Formula; Symmetry; Case; Functional; Remark; Result
BaGa4O7; P63/m; electrons; HSE06 + SOC; -; "thermopower S with 1e+18 carriers/cm³ at 600 K -438 uV/K; thermopower S with 1e+19 carriers/cm³ at 600 K -245 uV/K; thermopower S with 1e+20 carriers/cm³ at 600 K -92 uV/K"
Ba2SnBiAs; P21/m; -; r2SCAN+rVV10; -; "average on-site harmonic force constant for barium 56 N/m; average on-site harmonic force constant for tin 104 N/m; average on-site harmonic force constant for bismuth 57 N/m; average on-site harmonic force constant for arsenic 93 N/m"
CaAg4F6; P1; holes; r2SCAN + SOC; "The undoped crystal's own electrons and holes change the coefficient by 10 μV/K or more up to 10¹⁸ per cm³ at 600 K and up to 10¹⁹ at 900 K, and the second set's often at heavier doping and lower temperature too. Those values, of which some even have their sign reversed, hang on the gap, and on giving electrons and holes the same relaxation time. r2SCAN usually makes a gap too narrow. HSE06 gives these bands a gap of 2.35 eV; The holes are so heavy that they may hop rather than move in bands, which the calculation assumes"; "largest ratio of power factor to scattering time at 300 K 8.1 ×10¹⁰ W/(m K² s); largest ratio of power factor to scattering time at 600 K 7.0 ×10¹⁰ W/(m K² s); largest ratio of power factor to scattering time at 900 K 6.3 ×10¹⁰ W/(m K² s)"
Ba4SrO5; I4/m; holes; r2SCAN + SOC; -; "thermopower S with 1e+18 carriers/cm³ at 600 K 738 uV/K; thermopower S with 1e+19 carriers/cm³ at 600 K 540 uV/K; thermopower S with 1e+20 carriers/cm³ at 600 K 346 uV/K; thermopower S with 1e+21 carriers/cm³ at 600 K 172 uV/K"
LiYSiO4; P21/c; temperature: 600 K; DFT (r2SCAN); -; "lattice contribution to the thermal conductivity along a within one grain of size 100 nm 3.4 W m⁻¹ K⁻¹; intragranular κ_lat along the b axis (grain size 100 nm) 2.8 W m⁻¹ K⁻¹; κL along c in a single 100 nm grain 2.6 W m⁻¹ K⁻¹"
MnIn2GaO6; P1; -; r2SCAN+U; without LO-TO splitting; highest optical phonon frequency at Γ 656 cm⁻¹
CaAg2ZnF8; P-1; temperature: 300 K; DFT (r2SCAN); -; "50% thermal conductivity accumulation frequency 84 cm⁻¹; 90% thermal conductivity accumulation frequency 308 cm⁻¹"
FeB; Cmcm; -; DFT (r2SCAN); -; "temperature derivative of thermal pressure in the a direction at 300 K 5.3 MPa/K; compressive thermal stress along b per unit temperature rise in a fixed cell at 300 K 4.7 MPa/K; thermal pressure coefficient along the c axis at 300 K 6.2 MPa/K"